Relaxed structures from a DFT study of Se on P's site at the In core of the 30° Shockley partial in InP (F-43m)

They can include metastable forms and reference structures, such as a clean host or a free molecule. Learned potentials proposed many of the starting structures, and made any amorphous part.

The defect in the dipole's cell (In288P287Se, charge +2, net moment 1 μB), relaxed in r2SCAN:
576
Lattice="22.3452 -20.4671 0.9988 21.172 20.4671 -0.9253 0 0 16.707" pbc="T T T"
P 13.006 9.785 -0.405
P 27.51 9.78 -0.256
In 15.435 10.622 -0.276
In 29.902 10.65 -0.341
P 15.469 13.186 -0.253
P 17.893 6.387 -0.227
P 25.137 6.374 -0.193
In 20.31 7.226 -0.191
In 27.534 7.23 -0.249
P 20.283 9.781 -0.208
In 22.695 10.628 -0.202
P 22.699 13.184 -0.164
In 17.894 14.034 -0.175
In 25.104 14.036 -0.199
In 25.205 3.822 -0.133
P 17.968 16.595 -0.083
P 25.13 16.59 -0.116
In 20.394 17.464 -0.06
In 15.858 0.442 0.035
In 22.938 0.413 0.028
P 13.522 -0.48 0.14
In 27.997 -2.994 0.242
In 13.549 -3.033 0.293
P 30.527 -7.234 0.395
P 32.97 -3.75 0.377
In 11.176 -6.563 0.483
In 32.947 -6.342 0.487
P 11.227 -4.05 0.494
P 8.737 -7.28 0.619
In 6.347 -3.006 0.738
In 35.414 -2.976 0.839
P 6.393 -0.444 0.872
In 4.061 0.468 0.992
P 42.963 -0.443 1.097
In 40.576 0.423 1.161
P 4.408 3.002 1.244
P 35.658 -0.424 1.266
In 6.861 3.831 1.305
P 6.922 6.387 1.421
In 35.972 3.93 1.514
P 9.975 -0.638 1.631
P 35.982 6.463 1.56
In 9.36 7.199 1.618
P 11.892 2.92 1.718
P 33.563 3.145 1.738
In 31.128 7.316 1.723
P 31.129 9.85 1.734
In 11.795 10.659 1.666
In 14.302 3.824 1.845
P 14.244 6.381 1.764
P 28.756 6.395 1.832
P 16.654 9.784 1.824
In 26.306 10.631 1.841
In 28.785 3.843 1.905
P 21.521 6.376 1.905
In 16.668 7.225 1.852
In 23.928 7.226 1.896
P 23.902 9.78 1.883
In 19.073 10.628 1.88
P 19.093 13.187 1.916
P 26.305 13.184 1.875
In 21.508 14.041 1.934
P 19.181 2.975 1.955
P 26.408 2.965 1.964
In 21.59 3.822 1.971
P 21.568 16.599 2.025
In 23.98 17.467 1.999
P 31.304 -0.459 2.063
P 24.175 -0.445 2.114
In 12.244 0.41 2.143
In 19.345 0.426 2.136
In 26.568 0.413 2.082
In 21.949 -16.616 2.245
P 16.946 -0.427 2.186
In 33.545 0.656 2.155
P 19.537 -17.485 2.293
P 22.009 -14.06 2.332
In 24.428 -13.21 2.34
In 21.998 -6.391 2.341
P 21.929 -3.837 2.265
In 17.102 -2.978 2.3
In 24.341 -2.997 2.275
In 17.223 -13.174 2.395
P 24.447 -10.651 2.372
P 17.207 -10.628 2.424
In 19.619 -9.785 2.374
In 26.868 -9.81 2.418
P 19.586 -7.233 2.358
P 26.858 -7.248 2.388
In 14.754 -6.398 2.447
P 14.709 -3.844 2.408
P 29.237 -3.84 2.366
In 31.662 -2.995 2.42
In 29.28 -6.406 2.465
In 9.963 -3.101 2.476
P 31.727 -10.691 2.564
In 12.376 -9.807 2.567
P 12.358 -7.263 2.608
P 34.164 -7.228 2.602
In 7.531 -6.433 2.716
In 36.6 -6.419 2.824
P 7.56 -3.884 2.776
In 7.825 0.429 2.802
P 36.662 -3.852 2.91
In 39.112 -3.021 3.01
P 2.974 -0.441 3.1
P 39.37 -0.466 3.231
In 0.589 0.434 3.158
In 37.007 0.406 3.323
P 8.135 2.928 3.377
P 37.118 2.976 3.559
In 10.593 3.722 3.746
P 10.584 6.306 3.729
In 34.776 7.288 3.666
In 32.337 4.006 3.824
P 32.346 6.523 3.799
In 13.001 7.207 3.835
P 13.006 9.782 3.774
In 29.918 10.669 3.837
In 27.542 7.247 3.925
P 27.522 9.797 3.92
In 15.431 10.629 3.902
P 15.457 13.196 3.926
P 15.525 2.97 3.971
P 30.012 2.983 3.975
In 17.951 3.816 4.029
In 25.2 3.827 4.046
P 17.887 6.373 3.953
P 25.146 6.38 3.982
In 20.304 7.221 3.989
P 20.286 9.779 3.969
In 22.698 10.632 3.976
P 22.716 13.191 4.011
In 17.884 14.033 4.006
In 25.124 14.051 3.978
In 30.087 0.419 4.142
P 22.807 2.968 4.068
P 17.947 16.594 4.105
P 25.192 16.612 4.059
In 20.37 17.459 4.121
P 27.726 -0.459 4.208
P 20.581 -0.439 4.21
In 15.66 0.426 4.237
In 22.971 0.418 4.193
P 23.133 -17.476 4.332
In 25.556 -16.613 4.339
In 20.719 -2.99 4.348
In 18.348 -16.613 4.391
P 25.629 -14.057 4.433
In 20.81 -13.201 4.427
P 23.209 -7.242 4.437
In 18.38 -6.391 4.449
P 18.318 -3.839 4.381
P 25.564 -3.849 4.383
In 27.98 -3.007 4.429
P 13.221 -0.435 4.369
P 18.397 -14.057 4.47
In 28.055 -13.214 4.501
P 28.089 -10.651 4.519
P 20.816 -10.645 4.461
In 16.006 -9.79 4.525
In 23.232 -9.799 4.457
P 15.976 -7.243 4.518
In 25.628 -6.407 4.466
In 13.476 -2.984 4.475
P 13.603 -10.645 4.62
In 30.517 -9.81 4.632
P 30.529 -7.233 4.573
P 32.985 -3.758 4.56
In 11.113 -6.353 4.67
In 32.951 -6.35 4.666
P 11.058 -3.765 4.688
P 8.732 -7.25 4.797
In 6.435 -2.999 4.906
In 35.444 -3.008 5.001
P 6.738 -0.44 4.996
In 4.294 0.426 5.134
P 42.88 -0.447 5.286
In 33.547 0.661 5.323
P 35.788 -0.469 5.408
In 40.499 0.429 5.362
P 4.446 2.98 5.41
In 6.886 3.814 5.462
P 6.933 6.376 5.584
In 35.975 3.915 5.661
P 35.98 6.453 5.735
In 9.365 7.199 5.787
In 11.796 10.66 5.843
P 11.841 2.886 5.926
P 33.569 3.127 5.854
P 14.229 6.358 5.947
In 31.129 7.31 5.906
P 31.128 9.846 5.913
In 14.273 3.793 6.034
In 28.786 3.849 6.048
P 28.752 6.4 6.006
In 16.656 7.213 6.027
P 16.649 9.775 5.996
In 26.305 10.624 6.019
P 19.188 2.974 6.13
P 26.407 2.968 6.137
In 21.596 3.821 6.149
P 21.525 6.375 6.081
In 23.932 7.223 6.072
P 23.901 9.776 6.061
In 19.07 10.622 6.055
P 19.096 13.182 6.088
P 26.298 13.176 6.059
In 21.51 14.04 6.104
P 31.425 -0.413 6.2
P 21.576 16.599 6.189
In 23.986 17.476 6.155
P 16.968 -0.436 6.283
P 24.143 -0.45 6.307
In 19.361 0.425 6.271
In 26.525 0.415 6.282
In 21.934 -16.613 6.426
P 19.52 -17.481 6.47
P 22.004 -14.057 6.51
In 24.42 -13.2 6.518
P 24.446 -10.643 6.548
P 19.582 -7.235 6.542
In 21.994 -6.395 6.522
P 14.71 -3.854 6.534
P 21.924 -3.841 6.451
P 29.252 -3.826 6.54
In 17.102 -2.987 6.456
In 24.334 -3 6.457
In 17.217 -13.177 6.57
P 17.205 -10.63 6.609
In 19.617 -9.788 6.555
In 26.869 -9.803 6.599
P 26.864 -7.241 6.565
In 14.759 -6.406 6.604
In 29.287 -6.395 6.643
In 31.676 -2.956 6.588
In 12.104 0.403 6.565
P 31.728 -10.691 6.738
In 12.374 -9.813 6.701
P 12.36 -7.27 6.697
P 34.162 -7.229 6.783
In 7.525 -6.447 6.907
In 9.927 -3.1 6.917
In 36.594 -6.409 7.01
P 7.528 -3.903 6.998
P 36.644 -3.841 7.112
In 39.089 -3.004 7.195
P 3.004 -0.429 7.187
In 7.681 0.446 7.23
In 0.611 0.434 7.272
P 39.278 -0.443 7.434
In 36.896 0.463 7.567
P 8.091 2.964 7.58
P 9.932 -0.628 7.742
P 37.099 3.011 7.744
In 34.763 7.298 7.832
In 10.561 3.742 7.943
P 10.575 6.321 7.908
In 32.337 3.919 7.951
P 32.355 6.463 7.961
In 12.996 7.211 8.013
P 13.006 9.786 7.951
In 29.904 10.648 8.014
P 15.555 2.975 8.144
P 29.988 3 8.136
P 17.894 6.387 8.127
In 27.539 7.227 8.105
P 20.284 9.781 8.147
P 27.512 9.778 8.1
In 15.434 10.627 8.076
P 15.466 13.193 8.098
In 30.144 0.456 8.243
P 22.808 2.964 8.249
In 17.966 3.835 8.2
In 25.206 3.821 8.226
P 25.14 6.373 8.163
In 20.311 7.226 8.164
In 22.695 10.628 8.152
P 22.699 13.183 8.19
In 17.892 14.037 8.176
In 25.104 14.036 8.155
P 25.13 16.59 8.238
P 17.965 16.598 8.265
In 20.391 17.466 8.29
P 20.534 -0.434 8.397
P 27.77 -0.446 8.352
In 15.86 0.442 8.39
In 22.935 0.412 8.384
P 23.141 -17.477 8.497
In 25.566 -16.616 8.497
In 20.701 -2.985 8.526
P 13.523 -0.479 8.494
In 18.34 -16.611 8.57
P 18.396 -14.055 8.646
P 25.632 -14.059 8.599
In 20.808 -13.201 8.606
P 20.819 -10.646 8.638
In 23.235 -9.799 8.636
P 23.214 -7.243 8.614
In 18.365 -6.386 8.628
In 25.632 -6.402 8.642
P 18.294 -3.832 8.56
P 25.572 -3.844 8.558
In 13.549 -3.033 8.647
In 27.987 -2.993 8.599
In 28.062 -13.227 8.668
P 28.091 -10.661 8.693
In 15.989 -9.786 8.701
P 15.956 -7.234 8.699
P 32.974 -3.756 8.733
P 13.576 -10.621 8.796
In 30.517 -9.814 8.808
P 30.527 -7.237 8.75
In 11.176 -6.563 8.837
In 32.946 -6.344 8.843
P 11.227 -4.05 8.848
P 8.738 -7.282 8.975
In 6.347 -3.006 9.092
In 35.414 -2.949 9.194
P 6.393 -0.444 9.226
In 4.06 0.468 9.346
P 42.947 -0.44 9.441
In 40.554 0.423 9.498
P 35.616 -0.403 9.607
P 4.408 3.002 9.598
In 6.861 3.831 9.659
In 35.944 3.914 9.849
P 6.922 6.387 9.775
P 35.978 6.451 9.899
P 9.976 -0.638 9.986
P 33.539 3.125 10.022
In 9.36 7.2 9.972
In 11.795 10.663 10.021
P 11.892 2.92 10.072
P 14.244 6.381 10.119
In 31.139 7.299 10.055
P 31.133 9.837 10.086
In 14.302 3.824 10.199
In 28.804 3.832 10.247
P 28.763 6.387 10.187
In 16.667 7.227 10.205
P 16.653 9.786 10.175
P 23.902 9.779 10.238
In 19.073 10.63 10.233
In 26.306 10.63 10.194
P 26.305 13.184 10.229
P 31.258 -0.466 10.344
P 19.183 2.974 10.31
P 26.42 2.964 10.319
In 21.592 3.821 10.327
P 21.523 6.375 10.26
In 23.93 7.224 10.25
P 19.091 13.19 10.269
In 21.506 14.043 10.286
In 26.565 0.41 10.437
P 21.566 16.601 10.376
In 23.978 17.468 10.351
P 16.948 -0.427 10.541
P 24.172 -0.446 10.471
In 12.245 0.41 10.497
In 19.348 0.426 10.493
P 19.53 -17.486 10.636
In 21.944 -16.618 10.596
P 21.927 -3.839 10.619
In 24.338 -2.998 10.629
In 33.499 0.656 10.605
P 22.006 -14.062 10.685
In 17.216 -13.179 10.743
In 24.425 -13.212 10.693
P 24.445 -10.653 10.725
In 19.616 -9.788 10.727
P 26.855 -7.252 10.742
P 19.584 -7.235 10.711
In 21.996 -6.393 10.694
P 29.228 -3.847 10.718
In 17.103 -2.979 10.654
P 17.205 -10.632 10.776
In 26.866 -9.813 10.772
In 14.754 -6.399 10.8
In 29.275 -6.409 10.818
P 14.709 -3.845 10.762
In 9.963 -3.101 10.83
In 31.646 -2.976 10.755
P 31.727 -10.69 10.918
In 12.376 -9.809 10.916
P 12.358 -7.265 10.962
P 34.164 -7.225 10.958
In 7.532 -6.434 11.071
P 7.56 -3.885 11.13
In 36.599 -6.411 11.176
In 7.825 0.429 11.156
P 36.662 -3.845 11.261
In 39.113 -3.019 11.362
P 2.967 -0.439 11.45
In 0.579 0.434 11.504
P 39.374 -0.466 11.578
In 36.991 0.357 11.677
P 8.135 2.928 11.731
P 37.109 2.948 11.888
In 32.299 4.023 12.041
In 34.785 7.286 11.997
In 10.593 3.722 12.1
P 10.584 6.307 12.083
P 13.006 9.783 12.128
P 32.353 6.527 12.157
In 13 7.208 12.189
In 29.921 10.663 12.186
P 15.525 2.969 12.324
P 30.023 2.953 12.33
P 17.886 6.374 12.305
P 25.149 6.378 12.336
In 20.303 7.222 12.341
In 27.544 7.244 12.271
P 20.285 9.78 12.322
P 27.523 9.795 12.274
In 15.431 10.63 12.254
In 22.697 10.634 12.328
P 15.457 13.196 12.277
In 25.122 14.053 12.331
P 22.814 2.967 12.423
In 17.951 3.817 12.382
In 25.21 3.824 12.399
P 22.714 13.193 12.364
In 17.883 14.035 12.36
P 25.19 16.613 12.411
In 30.115 0.369 12.479
P 17.946 16.595 12.458
In 20.369 17.46 12.474
P 27.731 -0.46 12.562
P 20.587 -0.438 12.567
In 15.66 0.425 12.591
In 22.98 0.417 12.554
P 23.129 -17.476 12.684
In 18.341 -16.621 12.734
In 25.553 -16.613 12.692
P 25.561 -3.851 12.736
P 18.319 -3.839 12.735
In 20.72 -2.989 12.703
P 13.221 -0.435 12.723
P 18.392 -14.062 12.82
P 25.628 -14.057 12.786
In 20.806 -13.204 12.779
P 20.814 -10.647 12.814
In 23.23 -9.801 12.81
P 23.207 -7.244 12.79
In 18.381 -6.391 12.802
In 25.626 -6.408 12.819
In 13.476 -2.985 12.828
In 27.977 -3.007 12.78
In 28.055 -13.213 12.855
P 28.091 -10.65 12.872
In 16.007 -9.79 12.875
P 15.976 -7.243 12.871
P 30.533 -7.228 12.925
P 32.99 -3.734 12.904
P 13.604 -10.648 12.972
In 30.519 -9.805 12.986
In 11.113 -6.355 13.023
In 32.951 -6.328 13.016
P 11.058 -3.766 13.041
P 8.733 -7.256 13.15
In 6.433 -2.998 13.259
P 6.734 -0.44 13.349
In 35.464 -3.001 13.365
In 33.587 0.519 13.402
In 4.29 0.427 13.486
P 42.882 -0.446 13.639
In 40.499 0.427 13.712
P 35.86 -0.485 13.819
P 4.445 2.981 13.762
In 6.885 3.814 13.816
P 6.933 6.377 13.938
In 36.109 3.95 14.002
P 35.979 6.469 14.086
In 9.364 7.2 14.141
Se 33.567 3.123 14.245
In 11.794 10.664 14.195
P 11.841 2.885 14.279
P 14.229 6.358 14.3
In 31.119 7.308 14.255
P 16.649 9.775 14.349
P 31.13 9.843 14.267
In 14.272 3.793 14.387
In 28.797 3.848 14.389
P 21.524 6.375 14.433
P 28.749 6.397 14.36
In 16.656 7.213 14.38
In 23.931 7.224 14.422
P 23.9 9.777 14.413
In 19.07 10.623 14.408
In 26.304 10.625 14.369
P 19.095 13.183 14.441
P 26.298 13.176 14.411
P 19.188 2.974 14.482
P 26.419 2.966 14.493
In 21.596 3.822 14.5
In 21.51 14.041 14.458
P 21.575 16.6 14.542
In 23.985 17.476 14.509
P 16.969 -0.436 14.636
P 31.477 -0.382 14.564
In 19.362 0.425 14.625
In 26.552 0.413 14.644
P 24.163 -0.446 14.668
P 19.514 -17.482 14.819
In 21.931 -16.614 14.777
P 21.927 -3.838 14.806
In 17.102 -2.987 14.809
In 24.338 -2.998 14.811
P 22.002 -14.057 14.863
In 17.228 -13.171 14.922
In 24.42 -13.199 14.871
P 24.447 -10.642 14.901
In 19.62 -9.786 14.908
P 19.583 -7.233 14.896
P 26.866 -7.239 14.918
In 21.996 -6.393 14.876
P 14.71 -3.855 14.888
P 29.259 -3.821 14.889
In 31.678 -2.926 14.931
In 12.103 0.402 14.918
P 17.206 -10.626 14.962
In 26.87 -9.802 14.951
In 14.759 -6.407 14.957
In 29.29 -6.39 14.993
P 31.728 -10.69 15.091
In 12.375 -9.815 15.052
P 12.36 -7.272 15.05
P 34.161 -7.223 15.133
In 7.524 -6.448 15.258
In 9.926 -3.1 15.27
In 36.597 -6.42 15.367
P 7.527 -3.903 15.35
P 36.653 -3.855 15.472
P 3.004 -0.429 15.541
In 39.095 -3.005 15.553
In 0.611 0.435 15.626
In 7.68 0.446 15.582
P 39.317 -0.447 15.807
In 36.941 0.452 15.931
P 8.09 2.964 15.932
P 9.931 -0.628 16.094
P 37.109 3.006 16.113
In 34.779 7.304 16.2
In 10.561 3.742 16.296
P 10.575 6.32 16.261
P 32.358 6.498 16.325
In 12.996 7.211 16.365
P 15.554 2.975 16.497
P 29.969 2.99 16.5
In 32.269 3.986 16.465
In 30.199 0.446 16.614
P 22.807 2.965 16.6
In 17.965 3.836 16.552
P 20.536 -0.433 16.75
P 27.812 -0.44 16.723
P 23.139 -17.476 16.849
In 25.565 -16.615 16.85
In 18.358 -16.61 16.931
P 18.296 -3.831 16.914
P 25.579 -3.84 16.912
In 20.702 -2.984 16.88
P 18.397 -14.054 17.001
P 25.632 -14.059 16.951
In 20.811 -13.2 16.96
In 28.062 -13.226 17.021
P 28.091 -10.659 17.046
P 20.821 -10.644 16.992
In 23.237 -9.797 16.989
P 23.218 -7.24 16.967
In 18.366 -6.385 16.982
In 25.636 -6.399 16.994
In 15.992 -9.783 17.056
P 15.957 -7.231 17.052
P 13.578 -10.617 17.15
In 30.517 -9.812 17.161
